We ran HISS on an O vacancy with added 2 H near the interface of Al2O3 on GaN(0001) (1.1 Å into the amorphous Al2O3 from interface 1, the Ga face, (0001), of GaN against Al2O3) (remark: one site in one model; includes a wider rearrangement of the stack; a lower structure may be missing; the passivant doesn't stay bonded at the defect; not checked against measurements) and found that its binding energy w.r.t. 2 gas-phase H atoms (positive when bound), Fermi level at the valence band edge of GaN is 7.43 eV. We ran HSE06+D3(BJ) on an S vacancy decorated with 2 H atoms in the interfacial region of amorphous Al2O3 on monolayer MoS2 (1.5 Å from interface 1 in monolayer MoS2) (remark: one site in one model; a broken-symmetry spin state; not checked against measurements) and found that its passivation energy gain relative to 2 free H atoms (positive = bound), for charge -1 both with and without the added atoms is 5.49 eV. When an N vacancy with added 2 H near the interface of Si3N4 on the polar faces of GaN (5.1 Å into the amorphous Si3N4 from interface 1, the Ga face, (0001), of GaN against Si3N4) is calculated with HISS (remark: one site in one model; includes a wider rearrangement of the stack; the carrier is trapped on other atoms nearby; the passivant doesn't stay bonded at the defect; not checked against measurements), the passivation energy gain relative to 2 free H atoms (positive = bound), for charge +2 both with and without the added atoms is 6.70 eV. We ran r2SCAN meta-GGA on V_O with 2 added H near the a-HfO2/a-SiO2 interface (z = 1.2 Å into amorphous HfO2, with z = 0 at interface 1) (remark: one site in one model; a nearby site is lower; a lower state of another sort isn't counted; a lower structure may be missing; not checked against measurements) and found that its passivation energy gain relative to 2 free H atoms (positive = bound), for charge +2 both with and without the added atoms is 5.14 eV and its total detachment energy of 2 H to free atoms, Fermi level at midgap of amorphous HfO2 is 5.14 eV. When an N vacancy decorated with 2 H atoms in the interfacial region of Si3N4 on Si(001) (z = 0.3 Å into amorphous Si3N4, with z = 0 at interface 1) is calculated with HSE06 hybrid DFT (remark: one site in one model; a nearby site is lower; a lower state of another sort isn't counted; not checked against measurements), the passivation energy gain relative to 2 free H atoms (positive = bound), for charge +1 both with and without the added atoms is 8.34 eV and the energy released on binding 2 free H atoms, E_F = E_VBM of Si is 8.34 eV. We ran r2SCAN meta-GGA on a C vacancy with added 2 H near the interface of SiO2 on the polar faces of 4H-SiC (3.8 Å deep in 4H-SiC, interface 1, Si-face (0001) 4H-SiC/SiO2) (remark: one site in one model; not checked against measurements) and found that its binding energy (positive if bound) relative to 2 free H atoms (Fermi level at mid-gap of 4H-SiC) is 5.10 eV and its binding energy (positive if bound) relative to 2 free H atoms (Fermi level at the CBM of 4H-SiC) is 4.39 eV. We ran r2SCAN+rVV10 on an O vacancy with added 2 H near the interface of amorphous HfO2 on monolayer WS2 (1.1 Å into the amorphous HfO2 from interface 1) (remark: one site in one model; the defect moves or rebonds away from this site; a lower structure may be missing; not checked against measurements) and found that its passivation energy gain relative to 2 free H atoms (positive = bound), for charge +2 both with and without the added atoms is 4.60 eV and its binding energy (positive if bound) relative to 2 free H atoms (Fermi level at the CBM of monolayer WS2) is 4.60 eV. When an O vacancy decorated with 2 H atoms in the interfacial region of HfO2 on Ge(001) (interface 1 (upper Ge(001) against HfO2) + 0.4 Å into a-HfO2) is calculated with HISS (remark: one site in one model; a nearby site is lower; a lower state of another sort isn't counted; includes a wider rearrangement of the stack; a lower structure may be missing; a broken-symmetry spin state; the passivant doesn't stay bonded at the defect; not checked against measurements), the passivation energy gain relative to 2 free H atoms (positive = bound), for charge +2 both with and without the added atoms is 7.32 eV. We ran HISS on an O vacancy with added 2 H near the interface of Al-doped HfO2/SiO2 on Si(001) (0.5 Å into the amorphous SiO2 from interface 2, the first interface of SiO2 with HfO2) (remark: one site in one model; includes a wider rearrangement of the stack; the passivant doesn't stay bonded at the defect; not checked against measurements) and found that its passivation energy gain relative to 2 free H atoms (positive = bound), for charge +2 both with and without the added atoms is 4.67 eV. We ran HSE06 hybrid DFT on an O vacancy with added 2 H near the interface of orthorhombic Hf0.5Zr0.5O2(100) on amorphous SiO2 (1.9 Å into the amorphous SiO2 from interface 1) (remark: one site in one model; the passivant doesn't stay bonded at the defect; not checked against measurements) and found that its passivation energy gain relative to 2 free H atoms (positive = bound), for charge 0 both with and without the added atoms is 4.30 eV and its binding energy (positive if bound) relative to 2 free H atoms (Fermi level at mid-gap of orthorhombic Hf0.5Zr0.5O2) is 6.07 eV. When V_Si with 2 H atoms added, near the interface of HfO2 on Si(001) (3.1 Å deep in Si, interface 1, top HfO2/Si(001) interface) is calculated with HISS (remark: one site in one model; includes a wider rearrangement of the stack; the carrier is trapped on other atoms nearby; not checked against measurements), the passivation energy gain relative to 2 free H atoms (positive = bound), for charge +1 both with and without the added atoms is 5.01 eV.